{"compound": "U3Pt3Sn4", "space_group": "#220", "method": "r2SCAN", "plasma frequency [eV]": 1.53, "rms Fermi velocity [×10⁵ m/s]": 1.49, "resistivity times mean free path [×10⁻¹⁶ Ω m²]": 34.0}